{"formula": "TiSi2", "sg": "P3_212", "case": "Li_Si, site fraction 1/18", "xc": "DFT (r2SCAN)", "ΔE_sub [eV]": 1.7}
{"formula": "V5Ba5O14", "sg": "P-3m1", "case": "As_O (2-fold site), site fraction 1/14", "xc": "TM", "remark": "doubtful: it includes the strain energy of another functional's geometry", "ΔE_sub [eV]": 4.3}
{"formula": "ZrHfS2Se2", "case": "Te_S (next to 2 Hf and 1 Zr) in a sheet, site fraction 1/12", "xc": "hybrid DFT (HSE06)", "remark": "doubtful: it includes the strain energy of another functional's geometry", "ΔE_sub [eV]": 1.1}
{"formula": "Hf2CSn", "sg": "R-3m", "case": "vanadium replacing hafnium, site fraction 1/14", "xc": "MS1", "remark": "doubtful: it includes the strain energy of another functional's geometry", "ΔE_sub [eV]": 1.2}